First-principles data

compound & space group & case & functional & result \\
\hline
Sn3Ge8Pb & P3m1 & -2.25% biaxial strain parallel to (11-20), zero out-of-plane strain & r2SCAN+rVV10 & energy relative to the unstrained cell 13.27 meV/atom; mean in-plane stress, positive in tension -3.692 GPa \\
indium nitride & F-43m & under biaxial strain of +2.4% in the (001) plane & DFT-LDA & energy relative to the unstrained cell 6.894 meV/atom; mean in-plane stress, positive in tension 3.064 GPa \\
ordered Mg0.5Cd0.5Se & P-4m2 & under biaxial strain of -1.2% in the (001) plane & DFT (PBEsol) & energy relative to the unstrained cell 1.090 meV/atom; mean in-plane stress, positive in tension -0.522 GPa \\
Ga5AlN2P4 & P3m1 & under biaxial strain of +1.6% in the (11-20) plane & PET-OMat-S+D3(BJ) (machine-learned potential) & energy relative to the unstrained cell 5.460 meV/atom; mean in-plane stress, positive in tension 3.104 GPa \\
3R-tungsten disulfide & - & [11-20], [0001] shear strain component = +2.25% & rVV10 & energy relative to the unstrained cell 0.424 meV/atom; shear stress 0.324 GPa \\
delafossite silver aluminate & R-3m & [0001], [11-20] shear strain component = +1.5% & DFT (r2SCAN) & energy relative to the unstrained cell 0.134 meV/atom; shear stress 0.263 GPa \\
LaBiAl2O6 & R3 & under biaxial strain of +1% in the (0001) plane & DFT (PBEsol) & energy relative to the unstrained cell 2.824 meV/atom; mean in-plane stress, positive in tension 4.106 GPa \\
HfTiN2O & I4mm & under biaxial strain of +1.6% in the (110) plane & PET-OMAD-S (machine-learned potential) & energy relative to the unstrained cell 8.511 meV/atom; mean in-plane stress, positive in tension 5.406 GPa \\
chalcopyrite CuBS2 & - & -0.5% uniaxial deformation along [110] & DFT (PBEsol) & energy relative to the unstrained cell 0.209 meV/atom; uniaxial stress, positive in tension -0.977 GPa \\
K2HfTeO6 & Fm-3m & -1.2% uniaxial deformation along [001] & r2SCAN+D3(BJ) & energy relative to the unstrained cell 2.260 meV/atom; uniaxial stress, positive in tension -4.829 GPa \\
TeSe3O8 & Ama2 & -1% uniaxial deformation along [010] & r2SCAN+rVV10+SOC & energy relative to the unstrained cell 0.138 meV/atom; uniaxial stress, positive in tension -0.302 GPa \\
Mg4Si3GeN8 & P1 & +1.2% uniaxial deformation along [010] & PET-OMAD-S+D3(BJ) (machine-learned potential) & energy relative to the unstrained cell 1.059 meV/atom; uniaxial stress, positive in tension 2.669 GPa \\
Sb2SO6 & C2/c & under biaxial strain of -1.5% in the (010) plane & DFT (PBEsol) & energy relative to the unstrained cell 1.395 meV/atom; mean in-plane stress, positive in tension -1.146 GPa \\
AgCuCdSnSeS3 & P1 & under biaxial strain of -3% in the (010) plane & DFT (PBEsol) & energy relative to the unstrained cell 9.742 meV/atom; mean in-plane stress, positive in tension -2.249 GPa \\
LaGaSe2 & P2_1 & under biaxial strain of +1% in the (001) plane & DFT (PBEsol) & energy relative to the unstrained cell 1.818 meV/atom; mean in-plane stress, positive in tension 1.205 GPa \\
GaAl3PAs3 & Cm & -1.5% biaxial strain parallel to (010), zero out-of-plane strain & vdW-DF2 & energy relative to the unstrained cell 5.257 meV/atom; mean in-plane stress, positive in tension -2.347 GPa \\
HgTe & F-43m & -4.5% biaxial strain in the (001) plane, other dimensions held & hybrid DFT (HSE06) & energy relative to the unstrained cell 43.03 meV/atom; mean in-plane stress, positive in tension -4.715 GPa \\
beryllium peroxide & Pa-3 & +2% biaxial strain parallel to (001), zero out-of-plane strain & PET-OMAD-S (machine-learned potential) & energy relative to the unstrained cell 6.918 meV/atom; mean in-plane stress, positive in tension 8.336 GPa \\
RbKAlF5 & Pmmm & [010], [100] shear strain component = +3% & vdW-DF3-opt2 & energy relative to the unstrained cell 0.731 meV/atom; shear stress 0.462 GPa \\
Ra2AuInO4 & P4/mmm & -0.75% biaxial strain in the (110) plane & DFT (PBEsol) & energy relative to the unstrained cell 1.231 meV/atom; mean in-plane stress, positive in tension -1.425 GPa \\
Hf2ZrS6 & Cm & uniaxially strained by +2% along [100], zero transverse strain & r2SCAN+D3(BJ)-ATM+SOC & energy relative to the unstrained cell 3.820 meV/atom; uniaxial stress, positive in tension 2.695 GPa \\
post-perovskite magnesium metagermanate & - & +2.25% uniaxial deformation along [010] & rigid-ion Morse (force field) & energy relative to the unstrained cell 4.408 meV/atom; uniaxial stress, positive in tension 6.650 GPa \\
In3Ga3Sb2P4 & Cm & under biaxial strain of +1.6% in the (001) plane & CHGNet 0.3.0+D3(BJ) (machine-learned potential) & energy relative to the unstrained cell 1.252 meV/atom; mean in-plane stress, positive in tension 0.449 GPa \\
strontium selenate & I4_1/a & -2.25% biaxial strain parallel to (001), zero out-of-plane strain & DFT-LDA & energy relative to the unstrained cell 11.13 meV/atom; mean in-plane stress, positive in tension -5.677 GPa \\
CuZn2GaTe4 & I-42m & under biaxial strain of +1.6% in the (100) plane & Hartree-Fock & energy relative to the unstrained cell 3.048 meV/atom; mean in-plane stress, positive in tension 0.961 GPa \\
r-boron nitride & R3m & -3% uniaxial deformation along [11-20] & GFN1-xTB (tight binding) & energy relative to the unstrained cell 21.04 meV/atom; uniaxial stress, positive in tension -24.64 GPa \\
3R-ScCuO2 & - & -3.6% uniaxial deformation along [0001] & DFT (PBEsol) & energy relative to the unstrained cell 16.11 meV/atom; uniaxial stress, positive in tension -10.97 GPa \\
TiTa2Nb3 & P4/mmm & -1.5% uniaxial strain along [110] & CHGNet 0.3.0 (machine-learned potential) & energy relative to the unstrained cell 0.518 meV/atom; uniaxial stress, positive in tension -0.551 GPa \\
Ru2RhNiAl4 & Pmm2 & uniaxially strained by -3% along [100], zero transverse strain & r2SCAN+SOC & energy relative to the unstrained cell 13.78 meV/atom; uniaxial stress, positive in tension -11.79 GPa \\
chalcopyrite magnesium silicon phosphide & I-42d & +2% uniaxial deformation along [110] & BLYP & energy relative to the unstrained cell 2.402 meV/atom; uniaxial stress, positive in tension 1.749 GPa \\
Al3GaO4 & P1 & +1.2% uniaxial strain along [001] & SCAN+rVV10 & energy relative to the unstrained cell 0.861 meV/atom; uniaxial stress, positive in tension 1.714 GPa \\
MgHg2ZnTe4 & P3m1 & [11-20], [0001] shear strain component = +2.25% & optB88-vdW & energy relative to the unstrained cell 0.504 meV/atom; shear stress 0.216 GPa \\